Simulation summary

With PBE, we obtain for V substituting for Ti in pre-perovskite PbTiO3 (I4/m) (12.5% V) a lattice constant a of 12.64 angstrom, a lattice parameter c of 3.803 angstrom, an avg. dopant–NN distance (4 neighbors) of 1.882 angstrom and a per-atom volume change ΔV/V0 of -0.616 %.
Calculations on NiFe7 (#65) with PBEsol yield a lattice constant a of 5.600 angstrom, a b of 7.939 angstrom and a lattice parameter c of 3.964 angstrom.
Calculations on MoTiN2 (#164) with PBE yield a lattice constant a of 2.863 angstrom, a lattice parameter c of 5.567 angstrom, a D_calc of 7.222 g/cm^3, an avg. NN distance rNN of 2.146 angstrom and a minimum nearest-neighbour distance of 2.131 angstrom.
With PBEsol, we obtain for substitutional Co on the Si site (CoSi) (next to 3 Si and 1 Sn) in ordered Sn0.25Si0.75 (#160) (on 1 of 21 sublattice sites) a lattice constant a of 4.006 angstrom, a lattice parameter c of 19.68 angstrom, an avg. dopant–NN distance (4 neighbors) of 2.282 angstrom and a per-atom volume change ΔV/V0 of -2.231 %.
Calculations on zirconium trialuminide (#69) with r²SCAN yield a lattice constant a of 5.656 angstrom, a b of 5.657 angstrom, a lattice parameter c of 17.20 angstrom, a D_calc of 4.155 g/cm^3, an avg. NN distance rNN of 2.830 angstrom and a mean separation ⟨d⟩ between zirconium and its 12 closest neighbors of 2.902 angstrom. As measured, ZrAl3 (tetragonal, I4/mmm) has a density of 4.1 g/cm³.
Calculations on substitutional In on the Zn site (InZn) in ZnCd2S2Se (#156) (on 1 of 4 sublattice sites) with PBE yield a lattice constant a of 4.192 angstrom, a lattice parameter c of 10.29 angstrom, an avg. dopant–NN distance (4 neighbors) of 2.678 angstrom and a per-atom volume change ΔV/V0 of 3.411 %.
With PBE, we obtain for hexagonal close-packed aluminum (-2.4% biaxial strain in the (0001) plane) a lattice constant a of 2.788 angstrom and a lattice parameter c of 4.812 angstrom.
Calculations on tin carbide (#186) with PBEsol yield a lattice constant a of 3.556 angstrom and a lattice parameter c of 11.63 angstrom.